Computed values

P63/mmc Zr(10-10) on Pmn21 Cu2HgSiSe4(010), fit 2 by r2SCAN+rVV10 → minimum distance across the interface d_min 2.57 angstrom, potential step due to the interface dipole -0.962 eV
Pm-3m VIr3(100) on Pm-3m SrTiO3(100) by r2SCAN+rVV10 → minimum distance across the interface d_min 1.96 angstrom, potential step due to the interface dipole 0.843 eV